Calculated properties

[one-shot HSE06 on r2SCAN+rVV10 orbitals and geometries] m-Hf0.5Zr0.5O2 (111) slab in vacuum (P21/c, 8 cation layers), alternating Hf and Zr planes, in-plane lattice parameters relaxed, as-cut areas used, clean surfaces (remark: this method missed its lab check; the k-mesh can miss a band edge): ionisation energy (from the bulk band edge, face with the higher vacuum level) = 8.04 eV, ionisation energy (from the bulk band edge, face with the lower vacuum level) = 8.01 eV